First-principles data

BaAg2Ga2 (I4/mmm) was studied in SevenNet-l3i5 (machine-learned potential) (remark: doubtful: it relaxed to a cell whose proportions differ from the given one's by over 8%), where its formation energy equals -0.3 eV atom⁻¹.
Within r2SCAN, Pt2SeS (Fmmm, #69) is found to have a formation energy of -0.4 eV atom⁻¹.
Mg2PdAuAl (C2/c) was studied in LAK (remark: doubtful: it includes the strain energy of another functional's geometry), where its formation energy equals -0.5 eV atom⁻¹.
Pb2Cu2ScCa (P-3m1, #164) was studied in PET-OMat-S (machine-learned potential), where its formation energy equals -0.3 eV atom⁻¹.
Within r2SCAN, Mg2PdO4 (Cmmm) is found to have a formation energy of -2.0 eV atom⁻¹.
Within WC, V2BC (Amm2) is found to have a formation energy of -0.6 eV atom⁻¹.
IrKCs2O6 (Fm-3m, #225) was studied in PBEsol, where its formation energy equals -1.1 eV atom⁻¹.
SnZr6Ag (P-6m2, #187) was studied in PET-OMAD-S (machine-learned potential), where its formation energy equals -0.2 eV atom⁻¹.
Within LDA, Nb3Mo2N5 (P-6m2, #187) (remark: doubtful: it includes the strain energy of another functional's geometry) is found to have a formation energy of -1.2 eV atom⁻¹.
Within LAK, Ga2MgTe4 (P-42m, #111) (remark: doubtful: it includes the strain energy of another functional's geometry) is found to have a formation energy of -0.6 eV atom⁻¹.
AuCsTe2Se (C2/c, #15) was studied in PET-OMat-S (machine-learned potential), where its formation energy equals -0.5 eV atom⁻¹.
Within PBEsol, BaYAgS3 (Cmcm) is found to have a formation energy of -1.7 eV atom⁻¹.
Within LDA, Zr3Al3Si2C4 (P-3m1) (remark: doubtful: it includes the strain energy of another functional's geometry) is found to have a formation energy of -0.3 eV atom⁻¹.
Within HSE06, Ca2MgN6C6O6 (R-3) is found to have a formation energy of -1.2 eV atom⁻¹.
Within r2SCAN, CuSiSbS (R3m, #160) is found to have a formation energy of -0.2 eV atom⁻¹.
Within PBEsol, CaSr3Cl4Br4 (Cm, #8) is found to have a formation energy of -2.4 eV atom⁻¹.